Calculated properties

Co2 Sn4 Zn1 [R-3m, #166] was studied in OFR2, where its DOS near EF (about ±0.2 eV) equals 0.496 states/eV per atom.